First-principles data

## AgCuIn2Te4 (space group I-42m), -1% biaxial strain in the (001) plane
DFT-LDA results
strain energy: 1.005 meV per atom
average in-plane stress (tensile positive): -0.537 GPa

## Cs2CdSeS (space group Ima2)
HSE06 hybrid DFT results
formation energy per atom: -1.12 eV/atom

## V5Mo (space group P4/mmm)
BLYP results
volume per atom: 14.3 Å³/atom

## ordered Si0.5Sn0.5 (space group Imm2)
AM05 results
volume per atom: 28.7 Å³/atom

## Cr8NiPd (space group Cmmm)
DFT-LDA results
density of states within about 0.4 eV of the Fermi energy: 0.989 states/eV per atom
highest spin moment of any atom: 0.018 μ_B

## bcc SF6 (space group Im-3m)
HSE06+D3 results
ρ: 2.527 g/cm^3
mean nearest-neighbor separation: 1.563 Å
experiment: SF6 (phase not stated): density = 2.863 g/cm³ (77.95 K)

## MnCuAl (space group P4/nmm)
r2SCAN meta-GGA results
ρ: 6.854 g/cm^3
mean nearest-neighbor separation: 2.453 Å
lattice parameter along the a axis: 2.847 Å
lattice constant c: 8.696 Å
mean distance d_avg of the 14 nearest atoms from the Mn site: 2.619 Å

## Sc2GeSb (space group R-3m)
OFR2 results
density of states within about 0.2 eV of the Fermi energy: 0.546 states/eV per atom
average band velocity magnitude at EF: 5.105 10⁵ m/s

## hexagonal diamond Si (space group P6_3/mmc), -1.5% biaxial strain in the (0001) plane
r2SCAN meta-GGA results
lowest optical-branch frequency at the BZ center (negative for an imaginary mode): 109.5 cm-1
average lattice thermal conductivity at room temperature: 129.8 W m-1 K-1
phonon thermal conductivity perpendicular to the c-axis at room temperature: 135.2 W m-1 K-1
c-axis lattice thermal conductivity at room temperature: 119.0 W m-1 K-1
directionally averaged lattice thermal conductivity at room temperature without isotope scattering: 137.0 W m-1 K-1
experiment: unstrained Si (Fd-3m): thermal conductivity = 1.57 W/(cm K), or 157 W/(m K) (rounded guide value); unstrained Si (diamond, Fd-3m): thermal conductivity = 148 W/(m K)

## Ca2FeO3 (space group Immm)
DFT (PBEsol) results
volume per atom: 12.1 Å³/atom

## CrRh5 (space group Cmmm)
PBEsol+SOC results
density of states within about 0.2 eV of the Fermi energy: 0.965 states/eV per atom
highest spin moment of any atom: 1.286 μ_B
largest absolute orbital contribution to an atom's magnetic moment: 0.013 μ_B

## BaNiPF (space group P4/nmm), -1.6% biaxial strain in the (001) plane
r2SCAN meta-GGA results
lattice parameter along the a axis: 4.001 Å
lattice constant c: 9.209 Å
ρ: 5.543 g/cm^3
mean nearest-neighbor separation: 2.423 Å
shortest bond length from P to its first coordination sphere: 2.246 Å
longest P–X distance (X = first-shell neighbor): 2.246 Å

## WVS2Se2 (space group P3m1)
rVV10 results
density of states within about 0.2 eV of the Fermi energy: 0.271 states/eV per atom
electron spin polarization in an energy window around EF: -56.87 %
Hill-averaged shear modulus GH: 30.47 GPa
E_VRH: 76.44 GPa
single-crystal elastic constant C11: 174.3 GPa
single-crystal elastic constant C12: 46.38 GPa

## VIrSi (space group F-43m)
PET-OMat-S (machine-learned potential) results
Hill-averaged shear modulus GH: 72.96 GPa
E_VRH: 192.4 GPa
single-crystal elastic constant C11: 244.2 GPa
single-crystal elastic constant C12: 142.6 GPa
single-crystal elastic constant C44: 92.96 GPa
νH: 0.318

## ordered Cs0.5Rb2.5CO3F (space group Pm)
HISS+SOC results
computed band gap Eg: 5.92 eV

## ZnTa2O6 (space group Imm2)
r²SCAN+rVV10 results
computed lowest direct bandgap: 3.483 eV
experiment: ZnTa2O6 (Pbcn): band gap = 4.36 eV

## δ′-NbN (space group P6_3/mmc), +0.5% biaxial strain in the (11-20) plane
SCAN results
density of states within about 0.2 eV of the Fermi energy: 0.187 states/eV per atom
average band velocity magnitude at EF: 4.417 10⁵ m/s
strain energy: 0.918 meV per atom
average in-plane stress (tensile positive): 3.354 GPa

## ZrIrSb (space group F-43m)
DFT-LDA results
volume per atom: 20.2 Å³/atom

## FePt2Ni (space group P4/mmm)
r²SCAN+rVV10 results
magnetic moment per atom: 1.28 μB per atom

## Ta2Cu (space group P2_1/m)
r2SCAN meta-GGA results
remark: without LO-TO splitting
highest Γ-point phonon frequency: 213 cm-1

## In3GaAlP5 (space group R3m)
DFT (PBEsol) results
directionally averaged hole effective mass (harmonic mean): 0.198 m_e
Hill-averaged shear modulus GH: 37.13 GPa
E_VRH: 95.23 GPa
single-crystal elastic constant C11: 127.8 GPa
single-crystal elastic constant C12: 47.07 GPa

## YScPtPd (space group F-43m)
r2SCAN meta-GGA results
lattice parameter along the a axis: 6.786 Å
ρ: 9.252 g/cm^3
mean nearest-neighbor separation: 2.939 Å

## SrNiAuZn2 (space group Cmcm)
r²SCAN+rVV10 results
density of states within about 0.4 eV of the Fermi energy: 0.496 states/eV per atom

## ordered InI0.5Br0.5 (space group C2/m)
DFT (PBEsol) results
formation energy per atom: -0.57 eV/atom

## FeTe (space group P6_3/mmc)
r2SCAN meta-GGA results
magnetic moment per atom: 1.41 μB per atom

## ordered Pb2ZnSe1.5Te1.5 (space group Cm), on the lattice of Pb4Cd2Se3Te3
DFT (PBEsol) results
remark: without LO-TO splitting
highest Γ-point phonon frequency: 211 cm-1

## CaMg2P2 (space group P-3m1)
WC results
remark: doubtful: it includes the strain energy of another functional's geometry
formation energy per atom: -1.00 eV/atom

## Rb3NbSeTe3 (space group R3m), +2.4% biaxial strain in the (0001) plane, other dimensions held
PET-MAD-S 1.6 (machine-learned potential) results
strain energy: 3.503 meV per atom
average in-plane stress (tensile positive): 0.524 GPa

## Cu3Au-type PdCu3, at 3 GPa
DFT-LDA results
lowest optical-branch frequency at the BZ center (negative for an imaginary mode): 160.1 cm-1

## ordered Mg0.6Zn0.4O (space group C2/m), +0.75% biaxial strain in the (010) plane
DFT (PBEsol) results
remark: without LO-TO splitting
highest Γ-point phonon frequency: 541 cm-1

## SnCu (space group P6/mmm)
WC results
remark: doubtful: it includes the strain energy of another functional's geometry
relative total energy (P63/mmc phase taken as zero): 107.2 meV per atom

## Ca6SeSTe4 (space group C2/m), on the lattice of Sr6SeSTe4
HLE17 results
computed band gap Eg: 2.41 eV